Simulation summary

According to r2SCAN meta-GGA, a •Si≡C3 center with H added close to the interface of SiO2 with (11-20)-oriented 4H-SiC (0.8 Å into the 4H-SiC from interface 2) (remark: one site in one model; this method missed its lab check) has a silicon-hydrogen bond length, charge state 0 of 1.463 Å, a harmonic-approximation Si-H stretch wavenumber ν̃ at q = 0 of 2361 cm⁻¹, an anharmonic ν̃(Si–H) stretch, charge state 0 of 2307 cm⁻¹, a harmonic Si–D stretching frequency, charge state 0 of 1698 cm⁻¹ and an anharmonic Si–D stretching-mode wavenumber (q = 0) of 1671 cm⁻¹.